Computed values

Compound	Space group	System	Functional	Remark	Result
adsorbed NH3 on the (111) surface of platinum	-	1.29 nm² cell	RPBE//rev-vdW-DF2	-	E_ads per adsorbate at 0.8 nm⁻² (average, negative = bound) -0.62 eV; E_ads per adsorbate at 3.1 nm⁻² (average, negative = bound) -0.35 eV; E_ads per adsorbate at 4.7 nm⁻² (average, negative = bound) -0.14 eV
amorphous Si3N4 with 4.3×10¹⁴ cm⁻² NH2 and 4.3×10¹⁴ cm⁻² NH	-	reaction [C2H2N3]* + MoCl5 → Cl* + [C2H2N3]MoCl4 at a full inhibitor layer of 1,2,4-triazole (bound by triazole + NH2* → C2H2N3* + NH3; 3.4 per nm²), less one molecule per cell,, 1.16 nm² cell	rev-vdW-DF2//r²SCAN+rVV10	not checked against measurements; its edge-sharing tetrahedra may be unusually reactive; one patch of a glass that a learned potential made; the slab has a lower form	E_TS relative to the separated reactants 0.43 eV; activation energy E_a referenced to the adsorbed state 1.90 eV; ΔE, separated reactants → adsorbed products -0.43 eV; E(separated products) − E(separated reactants) 0.22 eV
[Au(C6H5N3)(H2O)3]3+ in water	-	square planar, singlet, ligand bound by 1 ring N, protonated at ring N; ligand, in any protonation state: benzotriazole	B3LYP-D4/C-PCM with no outer waters	-	bond length d(Au–N) to the ligand's ring donor atom 1.982 Å; shortest Au–O(water) distance 2.014 Å; largest Au–O_w bond distance 2.041 Å
hydrogenated amorphous silicon carbonitride (SiCN:H) with 21% H (modelled as Si46N32C26H28)	-	reaction Si-C + H2O → Si-OH + H-C of one molecule with one Si-C bond, at one 1.9 Å bond picked as typical, with the attacked Si bonded to 2 N and 2 C, and the leaving C to 2 H and 2 Si at angles of 107°, 110° and 112° to the bond	transition-state theory on r²SCAN+rVV10	not checked against measurements; the glass is a bond-switching model; other bonds change too; this glass's gap and easiest reactions may be those of defects; may be several orders of magnitude too high; no tunnelling or back reaction	base-10 logarithm of the per-bond reaction rate in s⁻¹ under equilibrium with the gas phase (p = 1 bar, T = 25 °C) -34.5
Mo on Ti's site in amorphous Ti38B25N37	-	mean over sites	r2SCAN meta-GGA	not checked against measurements; a learned potential made the glass; sites were chosen for an easy hop of the host's atom	binding energy with an adjacent titanium vacancy, positive when binding is favorable -0.21 eV
MoOCl4(a) → MoCl4(a) + O(a) on the Mo(321) facet	-	-	r²SCAN+rVV10//rev-vdW-DF2	the same calculation in rev-vdW-DF2 missed its lab check; it probably has a faster way to split; only an estimate, as no saddle converged; further bonds break past the saddle	intrinsic activation energy of the surface step, from the adsorbed reactant 0.32 eV; E_TS − E(gas-phase reactant) -7.27 eV
amorphous oxide with a metal composition of In:Ga:Zn = 3:1:2	-	O atom (bonded to 1 In and 2 Zn; 3.65 Å from the defect) at an O vacancy holding one H (charge +1; as H on metal; the missing O was bonded to 1 In, 1 Ga and 2 Zn; nearest metals Ga at 1.7 Å, In at 2.2 Å, Zn at 2.9 Å, Zn at 3.0 Å and Zn at 3.0 Å)	r2SCAN meta-GGA	such values missed their lab check; a learned potential made the glass; includes a lasting rearrangement of the glass	oxygen-17 quadrupolar coupling C_Q 2.46 MHz; quadrupole asymmetry parameter η 0.07
gaseous Sn(NH2)3	-	name: triamidotin	binary-encounter-Bethe (BEB) theory on Hartree-Fock orbitals with an ωB97M-V threshold	not checked against measurements	maximum total EI cross section 11.6 Å²; incident electron energy at maximum ionization cross section 72 eV
gas-phase fragmentation [CH2BrI]⁺ (rearranged structure) → [CH2Br]⁺ + I	-	-	ωB97M-V//ωB97X-D3(BJ)	not checked against measurements	dissociation energy D_0 1.17 eV
gaseous Se(SiH3)	-	name: (silyl)selenium	binary-encounter-Bethe (BEB) theory on Hartree-Fock orbitals with an ωB97M-V threshold	not checked against measurements	total electron impact ionisation cross-section at 10 eV 0.0893 Å²; total electron impact ionisation cross-section at 12 eV 0.583 Å²; total electron impact ionisation cross-section at 15 eV 1.92 Å²; total electron impact ionisation cross-section at 20 eV 4.13 Å²; total electron impact ionisation cross-section at 30 eV 6.85 Å²; total electron impact ionisation cross-section at 50 eV 8.46 Å²
O vacancy with 2 added H atoms near the amorphous SiO2/amorphous InGaZnO4 interface	-	0.3 Å into the amorphous SiO2 from interface 1	TASK	one site in one model; the passivant doesn't stay bonded at the defect; its depth differs with its charge; the same calculation in HSE06 missed its lab check	Fermi level above the amorphous InGaZnO4 VBM at which charge states +4 and +2 have equal formation energy 0.51 eV
H2O impurity (one molecule, intact or as two OH) in amorphous 1:2:1 In-Ga-Zn oxide	-	at a site beside a void where it rests at charge 0 as two hydroxyls, with O bonded to Ga at 1.88 Å, In at 2.18 Å, and O bonded to Ga at 1.90 Å, In at 2.33 Å	HISS	a learned potential made the glass; not checked against measurements, and a related check on crystals missed; one site in one model	E(2 OH) − E(intact molecule) -1.01 eV
SrTiO3 (perovskite, 4 f.u. cell, 1 Zr in place of Ti)	-	(111) film at -2% biaxial strain, space group P1	DFT-LDA	not checked against measurements; for one orientation of the dopants	total-energy difference (strained minus stress-free cell) 48.4 meV per formula unit; average biaxial stress (+ tensile, − compressive) -6.7 GPa
Si dangling bond with two N and one O back bonds near the Si(001)/Si2N2O interface	-	3.5 Å into the amorphous Si2N2O from interface 1, total charge 0, reaction: Si• + HCl → Si-Cl + H	LC-ωPBE	one path at one site in one model; an end point may not be fully relaxed; the path dips below its start; not checked against measurements	energy of the reaction-path starting point relative to the neutral dangling bond and HCl at infinite separation 1.21 eV
OH-terminated amorphous Al2O3 (7.2 OH nm⁻²)	-	reaction MeSH → SMe* + H* (by S-H scission; MeSH = methanethiol), 1.11 nm² cell	ωB97M-V//r²SCAN+rVV10	not checked against measurements; one patch of a glass that a learned potential made; the slab has a lower form	ΔE, separated reactants → adsorbed products -0.39 eV
reaction GeCl2(OH2)(g) + e⁻ → GeCl(OH2)⁺(g) + Cl(g) + 2e⁻	-	-	CCSD(T)//ωB97X-D3(BJ)	not checked against measurements	reaction threshold energy from thermochemistry at 0 K 10.58 eV
a free-standing (001) film of 2 cation layers cut from monoclinic (P21/c) ZrO2	-	with 2 H2O taken up on each face per 27 Å² cell	HSE06 on r²SCAN+rVV10 geometries	not checked against measurements; sensitive to the arrangement of H; the k-mesh can miss a band edge	ionization energy averaged over both surfaces 7.26 eV; electron affinity χ (two-surface average) 1.71 eV; computed VBM–CBM gap (counting any surface states) 5.56 eV
TiSi2	Fddd	random distribution of interstitial hydrogen, 6.2 per 100 lattice sites	LDA on PBEsol geometries	-	N(E_F) 0.28 states/(eV atom)
W	Im-3m	[1-11] step on the (110) surface, unreconstructed, one layer high, from the vicinal (3 2 -1) surface with terraces 6.4 Å wide	GGA-PBEsol	-	step relaxation energy per period (unrelaxed minus relaxed) 202 meV; excess broken bonds over the flat terrace per repeat unit of the step edge (bond length ≤ 3.28 Å) 2; periodicity L along the step direction 2.73 Å; ledge height 2.23 Å
Al(C2H5)F adsorbate on Al-terminated γ-TiAl (110)	-	-	rev-vdW-DF2	-	d(Al_ads–Ti_surf), shortest 2.68 Å; nearest-neighbour distance from adsorbate Al to surface Al 2.75 Å; d(F_ads–Al_surf), shortest 1.86 Å; Al–C bond length in the adsorbate 1.98 Å; longest C-H bond length in the adsorbate 1.11 Å; C–C bond length in the adsorbate 1.53 Å
gas-phase dissociative ionization e⁻ + InCl2(SMe) → InCl2⁺ + SMe + 2 e⁻	-	-	ωB97M-V//ωB97X-D3(BJ)	not checked against measurements	reaction threshold energy from thermochemistry at 0 K 10.89 eV
gaseous GeH2F	-	name: fluorogermyl radical	ωB97M-V//ωB97X-D3(BJ)	-	Ge 4p AO contribution to the excess-electron MO (optimized anion) 56 %; Ge 4s AO contribution to the excess-electron MO (optimized anion) 20 %; H 1s AO contribution to the excess-electron MO (optimized anion) 15 %; F 2p AO contribution to the excess-electron MO (optimized anion) 7 %; RMS radius of the excess-electron orbital in the relaxed anion 1.8 Å
amorphous In-Ga-Zn oxide (In:Ga:Zn = 2:2:1)	-	O atom (neighbours Ga at 1.84 Å (which has 4 O), Ga at 1.86 Å (4 O), In at 2.27 Å (5 O)), defect-free, quenched sample 6	HSE06 ΔSCF on r²SCAN geometries	not checked against measurements; a learned potential made the glass	O 1s chemical shift in binding energy, referenced to the average of all O sites in the defect-free film 0.22 eV
diffusion of the Al vacancy along the Σ5 (210)[001] symmetric tilt grain boundary in CsCl-type NiAl	-	-	RPBE	not checked against measurements	defect formation energy at the boundary minus that of the same defect in bulk NiAl -0.33 eV